Computed values

| Formula | Symmetry | System | Functional | Remark | Result |
|---|---|---|---|---|---|
| Al3Hf | I4/mmm | free-standing 0.47 nm diameter [100] nanowire, D022 structure, 4 atoms per repeat, as Al3Hf | r2SCAN | magnetic here, unlike the bulk, perhaps spuriously; functionals differ widely on its moments; another spin state competes | largest atomic moment, m$_{max}$ 0.15 μB; minimum atomic magnetic moment m$_{min}$ (negative when opposite to the largest moment) 0.01 μB; sum of local magnetic moments per 4-atom cell 0.31 μB |
| Os$_{2}$Al$_{3}$ | I4/mmm | free-standing 1.34 nm diameter [100] nanowire, Al$_{19}$Os$_{13}$ per period, 32 atoms in total | RPBE on rescaled r2SCAN geometries | functionals differ widely on its moments; its moments gain little, and may vanish with more k-points | largest atomic moment, m$_{max}$ 0.00 μB |